At the r2SCAN, against HSE06's band edges level, Y-site Cr (CrY) in rhombohedral La3O6Y [#148] shows a defect donor level below the conduction band edge of 3.33 eV, an acceptor ionization energy of 4.80 eV and a deepest defect transition level, from the nearer of the VBM and CBM of 2.06 eV.
According to band alignment (HSE06, as a correction to r2SCAN+rVV10), an orthorhombic O2Rb2SSn(110) slab [#63] (remark: about 0.6 eV less on a face of like energy) has a lowest barrier to carrier injection from silicon with the HSE06 hybrid functional of -1.22 eV and a hole barrier height from Si (HSE06, most stable facet) of -1.22 eV.
According to r2SCAN, rhombohedral Ba3F2O12Ta4 [#166] has a ΔEf of -3.34 eV atom⁻¹.
According to HSE06, Cu2CdGeTe2Se2 [C2] has a calculated lowest direct bandgap of 0.77 eV.